DFT results

Within rev-vdW-DF2, the band of the symmetric Hf-O stretch of O bonded to C and Hf (mixed with the O-C stretch of CH3 bonded to O; one mode per cell) at the reacting site before the step O-Hf(OMe)3* + H2O → O-Hf(OH)(OMe)2* + MeOH (earlier: Hf(OMe)4 monomer binds at O-H and loses OMe as MeOH) on OH-terminated α-cristobalite SiO₂(101) with 4.9 single Si-OH groups per nm² (1.6 nm² surface cell) (remark: not checked against measurements; less sure, as it couples to atoms that were held) is found to have an out-of-plane IR intensity per cell of 22 km/mol.